Simulation summary

SrTiN2 [P4/nmm], gap: G0W0, wavelength: 633, pitch: 285, height: 316 by r2SCAN with the gap of G₀W₀@r2SCAN, with independent particles -> refractive index n of the film at 633 nm 2.85, extinction coefficient k of the film at 633 nm 0.00
ilmenite-type CdTiO3, gap: G0W0, wavelength: 633, pitch: 285, height: 316 by r2SCAN with the gap of G₀W₀@r2SCAN, with independent particles -> refractive index n of the film at 633 nm 2.21, extinction coefficient k of the film at 633 nm 0.00